an O vacancy with added F near the interface of amorphous Al2O3 on amorphous InGaZnO4, 6.4 Å into the amorphous InGaZnO4 from interface 1 by HSE06 (remark: one site in one model; the defect moves or rebonds away from this site; a lower structure may be missing; not checked against measurements) => binding energy (positive if bound) relative to a free F atom (Fermi level at the VBM of amorphous InGaZnO4) 1.49 eV, binding energy (positive if bound) relative to a free F atom (Fermi level at mid-gap of amorphous InGaZnO4) 2.80 eV, binding energy (positive if bound) relative to a free F atom (Fermi level at the CBM of amorphous InGaZnO4) 4.11 eV